Calculated properties

1. Ni₂SSe₃ (C2/m): DFT (LDA) calculated bandgap 0.00 eV
2. Hf₂ScZn₉ (C2/m), (100) surface, 12.5 Å thick film: DFT (LDA) E_vac − E_F 3.84 eV